DFT results

* (01-12) Rb3CrO6H6 surface [#167], top layer half a plane of Rb, then H: r²SCAN+U out-of-plane displacement of outer rubidium atoms (positive away from the slab centre) -0.22 angstrom
* Rb2U2O7 [P21/c], (100) surface, ending in Rb over O: r²SCAN out-of-plane displacement of outer rubidium atoms (positive away from the slab centre) -0.46 angstrom
* (101) V2Sr3H2O5 surface [#71], top layer half a plane of Sr, then H, Sr and O: r²SCAN out-of-plane displacement of outer strontium atoms (positive away from the slab centre) -0.32 angstrom
* Cs2HgO2 [I4/mmm], (101) surface, ending in Cs over O: r²SCAN+rVV10 out-of-plane displacement of outer cesium atoms (positive away from the slab centre) -0.06 angstrom